DFT results

With EAM (force field), we obtain for Cu$_2$Pt$_3$Mo (P4/mmm) (remark: without LO-TO splitting) a highest optical phonon frequency at Γ of 224 cm⁻¹. With r²SCAN+rVV10, we obtain for Sn$_2$CdAs$_2$ (R$\bar{3}$m) (remark: without LO-TO splitting) a highest optical phonon frequency at Γ of 187 cm⁻¹. Calculations on Fe5Ni (P4/mmm) (-3% uniaxial strain along [001]) with r²SCAN (remark: not the ground state; without LO-TO splitting) yield a highest optical phonon frequency at Γ of 307 cm⁻¹. With PET-OMat-S (machine-learned potential), we obtain for ZnSc$_2$Hf$_3$ (P4/mmm) (remark: without LO-TO splitting) a highest optical phonon frequency at Γ of 178 cm⁻¹. With PBEsol, we obtain for Ga$_2$InN$_2$As (Imm2) (biaxially strained by +1.5% in the (001) plane) (remark: without LO-TO splitting) a highest optical phonon frequency at Γ of 512 cm⁻¹. Calculations on In3GaAlN5 (No. 160) ((10-10) biaxial strain, ε_∥ = +3%, ε_⊥ = 0) with PBEsol (remark: without LO-TO splitting) yield a highest optical phonon frequency at Γ of 694 cm⁻¹. Calculations on RbCs$_3$S$_2$ (P$\bar{4}$m2) with PET-MAD-S 1.6 (machine-learned potential) (remark: without LO-TO splitting) yield a highest optical phonon frequency at Γ of 180 cm⁻¹. With LDA, we obtain for AuCaAs (P6$_3$mc) (remark: without LO-TO splitting) a highest optical phonon frequency at Γ of 232 cm⁻¹. With HSE06, we obtain for Ge$_3$Si$_5$ (R3m) (-0.8% uniaxial deformation along [0001]) (remark: without LO-TO splitting) a highest optical phonon frequency at Γ of 505 cm⁻¹. Calculations on Ta$_2$LiNaS$_4$ (P$\bar{3}$m1) with LDA+SOC (remark: without LO-TO splitting) yield a highest optical phonon frequency at Γ of 438 cm⁻¹. Calculations on PbSrSO$_6$ (P312) with vdW-DF2 (remark: without LO-TO splitting) yield a highest optical phonon frequency at Γ of 627 cm⁻¹. With r²SCAN, we obtain for SrCaZn2Sn2 (P3m1) (remark: doubtful: it relaxed to a cell whose proportions differ from the given one's by over 8%; without LO-TO splitting) a highest optical phonon frequency at Γ of 199 cm⁻¹. Calculations on CaMgF4 (I41/a) with r²SCAN (remark: without LO-TO splitting) yield a highest optical phonon frequency at Γ of 517 cm⁻¹. Calculations on B20 AlPd (biaxially strained by +2% in the (001) plane, cell otherwise fixed) with MEAM (force field) (remark: without LO-TO splitting) yield a highest optical phonon frequency at Γ of 293 cm⁻¹. Calculations on AlCo$_2$Sc$_2$ (Immm) with PBEsol (remark: without LO-TO splitting) yield a highest optical phonon frequency at Γ of 364 cm⁻¹. Calculations on MgAg$_2$GeSe$_2$Te$_2$ (C2) with PBEsol (remark: without LO-TO splitting) yield a highest optical phonon frequency at Γ of 264 cm⁻¹.